Simulation summary

| compound | symmetry | case | method | remark | result |
|---|---|---|---|---|---|
| ordered MgSb$_{0.5}$As$_{1.5}$ | Cmc2$_{1}$ | - | DFT-PBEsol | - | formation energy from the elements -0.18 eV atom⁻¹ |
| AuRhSn$_{2}$ | P$\bar{3}$m1 | Fe-on-Rh substitution, 1-in-9 replacement | DFT-PBEsol | - | substitutional energy 1.28 eV |
| Ba$_{4}$Ca$_{2}$Sr$_{3}$ | C2/m | (110) facet, 12.5 Å thin film | DFT-PBEsol | doubtful | DOS near E$_{F}$ (about ±0.2 eV) 1.365 states/eV per atom |
| calcium nitride fluoride | Fd$\bar{3}$m | (001) facet, 7.4 Å thin film | DFT-HSE06 | - | electron affinity χ 1.35 eV |
| BiCu$_{2}$O$_{2}$Se$_{2}$Y | P4mm | - | HSEsol | - | calculated maximum gap around the Fermi energy 1.417 eV; calculated HOMO-LUMO energy gap ΔE$_{HL}$ 1.417 eV |
| Hf4Bi2SbP | P-3m1 | Zr substituting for Hf (3-fold site), 6.25% Zr | mTASK | - | DOS near E$_{F}$ (about ±0.4 eV) 0.251 states/eV per atom |
| MgNbRuAl | F-43m | (110) surface, 13.3 Å film | DFT-HSE06 | doubtful: it includes the strain energy of another functional's geometry | γ$_{surf}$ 2.10 J/m² |
| In$_{2}$Pt$_{3}$ | P6$_{3}$/mmc | Ga-on-In substitution (site 2 of 3), 1-in-16 replacement | DFT-HSE06 | - | DOS near E$_{F}$ (about ±0.4 eV) 0.153 states/eV per atom |
| L12 In$_{3}$U | - | Al-on-In substitution, 1-in-24 replacement | DFT-r2SCAN | doubtful: the result may have an error that comes from the set-up or the analysis | max. atomic spin moment m$_{s}$ 2.504 μB |
| ordered La$_{2}$S$_{0.5}$Se$_{2.5}$ | Immm | (100) facet, 4.3 Å thin film | DFT-r2SCAN | - | electron affinity χ 2.83 eV |
| K$_{3}$Po$_{2}$Se$_{2}$Ta | Fmm2 | I-on-Po substitution, 1-in-8 replacement | DFT-HSE06 | - | calculated maximum gap around the Fermi energy 1.080 eV; calculated HOMO-LUMO energy gap ΔE$_{HL}$ 1.024 eV; net spin magnetisation per cell 1 μB; max. atomic spin moment m$_{s}$ 0.569 μB |
| Ca2TiIr3 | P63/mmc | neutral Ti vacancy, 36-atom cell, from the pure elements | optB88-vdW | doubtful: it includes the strain energy of another functional's geometry | energy of formation 3.23 eV |
| WRu3 | I4/mmm | - | DFT-HSE06 | - | calculated bandgap 0.00 eV |
| CoNi$_{2}$Rb$_{2}$S$_{4}$ | Fmmm | neutral native S interstitial, 36 atoms per supercell, pure elements as reference | DFT-HSE06 | - | energy of formation 0.72 eV |
| AgCdInSe3 | Cm | (010) surface, 10.7 Å film | HSE12s | - | calculated bandgap 1.90 eV |
| ordered MoS$_{0.5}$Te$_{0.75}$Se$_{0.75}$ | Pm | - | PET-OMat-S (machine-learned potential) | doubtful: it includes the strain energy of another functional's geometry | mixing energy relative to Mo$_{2}$STe$_{3}$ and Mo$_{2}$SSe$_{3}$ in the Pmn21 structure 17.28 meV atom⁻¹ |
| tetragonal SrTiO3 | I4/mcm | V substituting for Sr, 1 in 8 | r2SCAN+rVV10 | doubtful: differences from other cells or methods may come from unequal k-meshes, smearings or other settings | max. atomic spin moment m$_{s}$ 2.428 μB |
| Na2Mn3Cl8 | R-3m | O substituting for Cl (3-fold site), 1 in 16 | PBEsol+U | - | net spin magnetisation per cell 29 μB; max. atomic spin moment m$_{s}$ 4.725 μB |
| Ta3Co5 | Cmmm | - | DFT-r2SCAN | - | atomic volume 12.9 A^3/atom |
| Cu$_{2}$Se$_{3}$Si | Cc | - | DFT-HSE06 | - | calculated bandgap 1.43 eV |
| HfK$_{3}$O$_{9}$Ta$_{2}$ | P$\bar{3}$m1 | neutral vacancy on the K sublattice (site 1 of 2), 45 atoms per supercell, pure elements as reference | PET-OMAD-S (machine-learned potential) | - | energy of formation 4.77 eV |
| Rb2ZnGe | Cmcm | (010) surface, 11.8 Å film | DFT-r2SCAN | - | WF 2.42 eV |
| Ca$_{4}$GeS$_{5}$ | - | slab model of the (100) surface, film thickness ~9 Å, plane indexed on the ordered lattice, Zn replacing the outermost Ca atoms | DFT-PBEsol | - | avg. NN distance r$_{NN}$ 2.435 Å; thickness between the outermost atoms 7.977 Å; nearest-neighbour distance from a substitution site to the rest of the slab 2.200 Å |
| CoCu$_{3}$Ni | - | slab model of the (11$\bar{2}$0) surface, roughly 7 angstroms thick | DFT-HSE06 | - | calculated bandgap 0.00 eV |